First-principles data

Within RPBE, Al substituting for Cu at the Σ5 (310)[001] symmetric tilt grain boundary in θ-CuAl2 (1.1 solute atoms per nm²) (remark: not checked against measurements; may include another fault beside the boundary; the solute's site lies off the boundary plane) is found to have a segregation energy from the same sort of site in bulk CuAl2 (negative if bound) (most stable site) of -0.01 eV.